We ran DFT (r2SCAN) on polar orthorhombic (Pca21) ZrO2 ((111) film at -2% biaxial strain, uniform polarization reversal with the polar and spacer layers swapping roles) (remark: the same calculation in r2SCAN+rVV10 missed its lab check; real films switch at far lower fields) and found that its E_c,int from the path's maximum slope, forward direction is 8.1 MV/cm and its backward intrinsic coercive field (maximum-slope estimate from the switching path) is 8.1 MV/cm.
We ran r²SCAN+rVV10 on scandium-doped wurtzite AlN (41.7% of cation sites) (Al₂₈Sc₂₀N₄₈ SQS (one configuration), (0001) film strained biaxially by +3%, homogeneous +P to -P or reverse switching through the layered hexagonal structure) (remark: this method missed its lab check; real films switch at far lower fields) and found that its E_c,int from the path's maximum slope, forward direction is 5.0 MV/cm and its backward intrinsic coercive field (maximum-slope estimate from the switching path) is 5.2 MV/cm.
When magnesium-doped wurtzite ZnO (33.3% of cation sites) (Zn₃₂Mg₁₆O₄₈ SQS (one configuration), (0001) film strained biaxially by -2%, homogeneous +P to -P or reverse switching through the layered hexagonal structure) is calculated with DFT (PBEsol) (remark: the same calculation in r2SCAN+rVV10 missed its lab check; real films switch at far lower fields), the E_c,int from the path's maximum slope, forward direction is 36.4 MV/cm and the backward intrinsic coercive field (maximum-slope estimate from the switching path) is 35.8 MV/cm.
When polar orthorhombic (Pca21) HfO2 with Al on 12.5% of the cation sites and Ta on 12.5% of the cation sites (stress-free, one quasi-random Hf24Al4Ta4O64 cell, uniform polarization reversal with the polar and spacer layers swapping roles) is calculated with DFT-LDA (remark: the same calculation in r2SCAN+rVV10 missed its lab check; real films switch at far lower fields), the E_c,int from the path's maximum slope, forward direction is 9.2 MV/cm and the backward intrinsic coercive field (maximum-slope estimate from the switching path) is 9.3 MV/cm.
When w-AlN with 8.33% In on the cation sublattice, ordered as complete columns parallel to c (stress-free Al₄₄In₄N₄₈ supercell, coherent polarization reversal via the layered hexagonal structure) is calculated with r²SCAN+rVV10 (remark: this method missed its lab check; real films switch at far lower fields), the E_c,int from the path's maximum slope, forward direction is 36.3 MV/cm and the backward intrinsic coercive field (maximum-slope estimate from the switching path) is 36.3 MV/cm.
When wurtzite AlN in which Zn replaces 18.8% of the cations and 6.25% of the N sites are left vacant for charge compensation (zero stress, single Al₃₉Zn₉N₄₅ SQS, homogeneous polarization switching via the nonpolar h-BN-like phase) is calculated with DFT (PBEsol) (remark: the same calculation in r2SCAN+rVV10 missed its lab check; real films switch at far lower fields), the E_c,int from the path's maximum slope, forward direction is 24.5 MV/cm and the backward intrinsic coercive field (maximum-slope estimate from the switching path) is 22.9 MV/cm.
We ran DFT (PBEsol) on Y-doped polar orthorhombic ZrO₂ (Pca2₁) with Y on 6.25% of cation sites and charge-compensating vacancies on 1.56% of O sites (Zr₃₀Y₂O₆₃ SQS (one configuration), (001) film strained biaxially by 0%, collective polarization reversal, anions crossing the cation planes, Pbcm-mediated) (remark: the same calculation in r2SCAN+rVV10 missed its lab check; real films switch at far lower fields) and found that its E_c,int from the path's maximum slope, forward direction is 15.6 MV/cm and its backward intrinsic coercive field (maximum-slope estimate from the switching path) is 15.0 MV/cm.
We ran DFT (PBEsol) on lanthanum-doped wurtzite GaN (8.33% of cation sites) (Ga₄₄La₄N₄₈ SQS (one configuration), (0001) film strained biaxially by 0%, homogeneous +P to -P or reverse switching through the layered hexagonal structure) (remark: the same calculation in r2SCAN+rVV10 missed its lab check; real films switch at far lower fields) and found that its E_c,int from the path's maximum slope, forward direction is 40.3 MV/cm and its backward intrinsic coercive field (maximum-slope estimate from the switching path) is 39.2 MV/cm.
We ran r²SCAN+rVV10 on Hf₀.₅Zr₀.₅O₂:(Al,Ta) in the polar Pca2₁ phase, on 3.12% and 3.12% of cation sites respectively (cell relaxed to zero stress, single Hf₁₅Zr₁₅AlTaO₆₄ SQS, all units switched together via the tetragonal structure) (remark: this method missed its lab check; real films switch at far lower fields) and found that its E_c,int from the path's maximum slope, forward direction is 12.4 MV/cm and its backward intrinsic coercive field (maximum-slope estimate from the switching path) is 12.3 MV/cm.
When polar orthorhombic (Pca21) Hf0.5Zr0.5O2 with Sn on 6.25% of the cation sites and uncompensated vacancies on 3.12% of the O sites (stress-free, one quasi-random Hf15Zr15Sn2O62 cell, uniform polarization reversal with the polar and spacer layers swapping roles) is calculated with DFT (PBEsol) (remark: the same calculation in r2SCAN+rVV10 missed its lab check; real films switch at far lower fields), the E_c,int from the path's maximum slope, forward direction is 11.3 MV/cm and the backward intrinsic coercive field (maximum-slope estimate from the switching path) is 5.4 MV/cm.
When wurtzite ZnO with Mg on 66.7% of the cation sites ((0001) film at 0% biaxial strain, one quasi-random Mg32Zn16O48 cell, uniform polarization reversal through the layered hexagonal structure) is calculated with DFT (PBEsol) (remark: the same calculation in r2SCAN+rVV10 missed its lab check; real films switch at far lower fields), the E_c,int from the path's maximum slope, forward direction is 19.2 MV/cm and the backward intrinsic coercive field (maximum-slope estimate from the switching path) is 18.9 MV/cm.
When Al-doped polar orthorhombic HfO₂ (Pca2₁) with Al on 6.25% of cation sites, compensating vacancies on 1.56% of O sites, and the dopants filling adjacent cation planes normal to b in turn (shift-across path via Pbcm (O crosses the cation planes), homogeneous reversal, Hf₃₀Al₂O₆₃ cell, zero stress) is calculated with DFT (PBEsol) (remark: the same calculation in r2SCAN+rVV10 missed its lab check; real films switch at far lower fields), the E_c,int from the path's maximum slope, forward direction is 18.0 MV/cm and the backward intrinsic coercive field (maximum-slope estimate from the switching path) is 18.3 MV/cm.